Simulation summary

monoclinic Ga2O3, defect pair of In substituting for Ga and Zr substituting for Ga by HSE06 hybrid DFT => total magnetization for charge state q = +1 0 μB
Rb2VO(P2O7) (P212121), (110) surface, ending in O over RbO by r2SCAN+U => outward relaxation of surface O atoms relative to the slab center -0.42 angstrom
BaSrLaBiO6 (P-1), (010) surface, O termination above O and Sr, from the bulk band edges by r2SCAN meta-GGA => E_vac − E_VBM 5.99 eV
Ba2InAlSe5 (Cmc21), (130) surface, 2 Se termination above 2 Se, from the bulk band edges by HSE06 hybrid DFT => E_vac − E_VBM 5.91 eV
hexagonal diamond Si (P63/mmc), Ga on Si's site, in the growth that favours it most by r2SCAN with HSE06 band edges => formation energy with the Fermi level at midgap 0.32 eV
AgHg2InSe4 (Cm), In vacancy, in the growth that favours it most by r2SCAN+rVV10 with HSE06 band edges => formation energy with the Fermi level at midgap 1.17 eV
SrCo2Al9 (P6/mmm), Si at infinite dilution by r2SCAN meta-GGA (remark: it replaces Al; with a chemical potential of -0.35 eV for the replaced atom) => solution energy E_sol (elemental solute reference) -0.24 eV
Ge4TeSe3 (Pmn21), (010) surface, ending in Ge over GeTeSe, from the bulk band edges by HSE06 hybrid DFT => E_vac − E_VBM 4.55 eV
ordered Hg0.25Zn0.75Te (Pmn21), (100) surface, Te termination above 2 Zn, from the bulk band edges by HSE06 hybrid DFT => EA 3.78 eV
Ca4P2Te (I-42d), (100) surface, a half layer of Te termination above 2 Ca, from the bulk band edges by HSE06 hybrid DFT => EA 2.00 eV
C40 VSi2 (P6422), (10-11) surface, Si termination above VSi and, on the other side, 2 Si termination above Si by r2SCAN meta-GGA => mean E_surf 2.30 J m⁻², average tensile surface stress (τ11 + τ22)/2 1.9 N/m
HfZr4Zn5 (P4/mmm), (100) surface, ending in HfZr4 over 5 Zn and, on the other side, ending in 5 Zn over HfZr4 by r2SCAN meta-GGA => mean E_surf 2.07 J m⁻², average tensile surface stress (τ11 + τ22)/2 2.8 N/m
o-HfO2 (Pca21), Si substituting for Hf by HSE06 hybrid DFT => total magnetization for charge state q = +1 1 μB, total magnetization for charge state q = 0 0 μB, total magnetization for charge state q = -1 1 μB, total magnetization for charge state q = -2 0 μB
ordered Sr0.75Ca0.25O (Cmmm), vacancy on the Ca sublattice by r2SCAN with HSE06 band edges => luminescence band width at 300 K for capture of an electron by the defect with charge -1 0.50 eV
La4Al2O9 (P21/c), N substituting for O, reduced coordinates (0.06, 0.74, 0.88), position 4e by r2SCAN with HSE06 band edges => luminescence band width at 300 K for capture of an electron by the defect with charge 0 0.68 eV
Ti3Co5B2 (P4/mbm), (110) surface, a half layer of Ti termination above TiCo2 by r2SCAN meta-GGA => azimuthally averaged tensile surface stress 2.9 N/m
KAlAs2O7 (P-1), (010) surface, ending in half a plane of K2O2 over AsO, from the bulk band edges by r2SCAN meta-GGA => E_vac − E_VBM 6.73 eV
GaAs0.964N0.036 (F-43m), randomly mixed alloy by HSE06 hybrid DFT => calculated fundamental gap including spin–orbit effects 0.98 eV, calculated bowing constant of the band gap 9.65 eV, optical bowing coefficient including spin–orbit interaction 9.58 eV
La5Cu5O13 (P4/m), (110) surface, ending in half a plane of LaCuO over O by r2SCAN meta-GGA => surface formation energy 1.09 J m⁻²
ZrV0.25Mn0.75P (Pnma), randomly mixed alloy by r2SCAN meta-GGA => average volume per atom 15.1 Å³ per atom
Mn5Fe3 (Cmmm), (110) surface, Mn termination above Fe and, on the other side, 2 Mn termination above Mn by r2SCAN meta-GGA => mean E_surf 1.92 J m⁻², average tensile surface stress (τ11 + τ22)/2 1.2 N/m
CuInZrSe3 (Cmcm), F substituting for Se, Wyckoff site 8f, x = 0, y = 0.37, z = 0.05, optimal growth conditions for forming this defect by r2SCAN with HSE06 band edges => formation energy at the VBM for charge state +1 0.62 eV, formation energy at the VBM for charge state 0 1.41 eV
PbLa3I3 (I4132), (100) surface, LaI termination above PbLaI by r2SCAN+rVV10 => work function φ 3.02 eV
zinc-blende InP, defect pair of N substituting for P and a vacancy on the In sublattice by HSE06 hybrid DFT (remark: N_P–v_In(0) can rearrange into a lower defect; the host may rearrange around N_P–v_In(0); N_P–v_In can rearrange into a lower defect) => metastable transition level ε(0/−1) measured from the VBM 0.56 eV, metastable transition level ε(0/−1) measured down from the CBM 0.80 eV
SrLaAgSe2S (Cmcm), Fe on La's site by r2SCAN+rVV10 with HSE06 band edges => ZPL (h⁺ capture at q = -1) 1.17 eV, E_rel (h⁺ capture at q = -1) 0.39 eV, mean energy of the phonons coupled to hole capture by a centre of charge -1 18 meV, HR factor S, lower limit (h⁺ capture, charge state -1) 22.5, classical barrier height Eb for nonradiative h⁺ capture at q = -1 0.38 eV, free-to-bound emission peak (radiative hole capture, initial q = -1) 0.78 eV
kotulskite (PdTe) (P63/mmc), Nb at infinite dilution by r2SCAN meta-GGA (remark: it replaces Pd) => heat of solution ΔH_sol at the solubility limit 1.41 eV, solute relaxation volume 6.9 Å³ per solute atom, magnetic moment m of the solute 1.0 μB
VCoGe (Pnma), (001) surface, Co termination above Co by r2SCAN meta-GGA => work function φ 4.45 eV
NaRhZrO4 (Imma), Rh-on-Zr antisite defect by HSE06 hybrid DFT => transition level ε(0/−1) measured from the VBM 0.58 eV, transition level ε(0/−1) measured down from the CBM 2.50 eV, transition level ε(−1/−2) measured from the VBM 2.39 eV, transition level ε(−1/−2) measured down from the CBM 0.69 eV
galena (PbS) (Fm-3m), (100) surface, ending in PbS over PbS by r2SCAN+rVV10 => outward relaxation of surface Pb atoms relative to the slab center -0.05 angstrom, outward relaxation of surface S atoms relative to the slab center -0.09 angstrom
Bi2OS2 (P4/nmm), Bi-on-S antisite defect, Wyckoff position 2c at (0.25, 0.25, 0.39) by r2SCAN+rVV10 with HSE06 band edges (remark: further charges may be stable) => ZPL (h⁺ capture at q = -1) 0.66 eV, E_rel (h⁺ capture at q = -1) 0.17 eV, free-to-bound emission peak (radiative hole capture, initial q = -1) 0.50 eV, emission FWHM at 300 K for hole capture in charge state -1 0.22 eV
Sb1.917Cr0.083S3 (Pnma), random alloy by r2SCAN+rVV10 => enthalpy of formation -0.33 eV per atom
NaSmSe2 (R-3m), Na-on-Sm antisite defect by r2SCAN+rVV10 with HSE06 band edges (remark: further charges may be stable) => N_unpaired (excluding 4f, q = 0) 0.00, N_unpaired (excluding 4f, q = -1) 1, N_unpaired (excluding 4f, q = -2) 0.00